Calculated properties

crystal & space group & case & method & remark & result \\
\hline
HfO$_2$ & Pca2$_1$ & lanthanum–lanthanum complex (LaHf–LaHf), charge -1, spin 1/2, about C1 symmetry, nucleus: Hf with 7 O at 1.99 to 2.23 Å, 2.2 Å from the atom with the most spin & HSE06 & this charge is never the stable one; the defect's images may have set the spin's place; the electron may be partly the host's own & N↑ − N↓ in the atom's Voronoi cell -0.018 electrons; atomic s spin population ρ$_s$ (PAW sphere) -0.001 electrons; p-orbital spin population in the atom's PAW sphere -0.001 electrons; atomic d spin population ρ$_d$ (PAW sphere) -0.018 electrons \\
the aqueous cleavage of the Si-N bond of SiF3-NHSi(CH3)3 (a cluster model of SiCN) by water & - & 3 further explicit waters, in pure water, associative path & ωB97M-V/C-PCM//B3LYP-D4 & this method missed its lab check; no saddle was found, so a constrained structure stands in for it & Gibbs free energy of the fourth transition state (Si-N bond cleavage) relative to the separated reactants at 25 °C 9.6 kJ mol⁻¹ \\
β-Si3N4(0001) with 6.0 NH2 and 6.0 NH per nm² & - & adsorbed product of the step N-H* + Sb(OEt)3 → N-Sb(OEt)2* + EtOH, coverage 0.67 per nm² & r²SCAN on r²SCAN+rVV10 geometries & the product may have lower forms & adsorbate-induced vacuum level shift relative to the adsorbate-free surface 0.26 eV \\
amorphous SiBCN with 8% H and one added Ru atom & - & charge state q = -1, electron chemical potential at midgap, average over the cells' most stable sites & r²SCAN+rVV10 on r²SCAN geometries & not checked against measurements; the glass is a bond-switching model; charge or spin leaves the guest in some cells; the guest binds to a flaw of the glass in some cells; the glass settled further in some cells & solution energy with bulk ruthenium as the reference state 2.12 eV; formation energy with μ_Ru set to the energy of an isolated Ru atom -4.55 eV \\
thermal ALD of NiAl on Al/Ni-terminated NiAl(110) from Ni(dmap)2, then Al(CH3CH(CH2)CH3)3 & - & doses: 10 Pa for 2 s then 100 Pa for 10 s, with 5 s purges, dmap: 1-dimethylamino-2-propoxide & a mean-field microkinetic model on r²SCAN+rVV10//rev-vdW-DF2 (worse than guessing on published processes) & this model missed its lab check; growth from the precursor alone may be false; the model has no sink for the precursor's carbon, so any that stays limits growth; no growth of NiAl, with solid C favoured; that may be false, as this functional puts deposition too far uphill; the precursor alone deposits more if its residues can form a compound & net Al GPC at 400 °C 0.012 atoms/nm²; net Ni GPC at 400 °C 0.00 atoms/nm² \\
Mo(NH)(PF$_3$)* dissociation to MoN(PF$_3$)* and H* on the Mo/N termination of β-Mo$_2$N(001) & - & - & harmonic transition-state theory on RPBE//rev-vdW-DF2 & a ligand is bound by another atom than usual & log10 of the reverse reaction rate per site in s⁻¹ at unit coverages and 300 °C 1.5 \\
H-covered InN(0001) with a 2×2 N-adatom reconstruction & - & reaction NH2(g) + H* → NH3(g) (abstraction by a radical) at a surface N adatom, periodic surface cell, 1.30 nm² & transition-state theory on r²SCAN+rVV10 & this method missed its lab check on barriers; the products lie above the transition state; the surface has already gained unpaired spins & log k (base 10, s⁻¹) referenced to the adsorbed state, T = 400 °C 10.3; log k (base 10, s⁻¹) referenced to the adsorbed state, T = 550 °C 10.9; log k (base 10, s⁻¹) referenced to the adsorbed state, T = 700 °C 11.3 \\
a bilayer of WSiGeN4 (N-Ge-N-W-N-Si-N from the bottom) on WSi2N4 sliding from AbBcBbA BcCaCcB to AbBcBbA CaAbAaC stacking & - & sites lettered from the bottom, anions in capitals, strained to a common lattice & optB86b-vdW & not checked against measurements & a 2.932 Å; electrostatic potential step change (top − bottom, in vacuum) -226.1 mV; switchable out-of-plane polarization P_2D (half the absolute change in dipole per area) 1.001 pC/m; peak interlayer shear stress (out of AbBcBbA BcCaCcB stacking) 568 MPa \\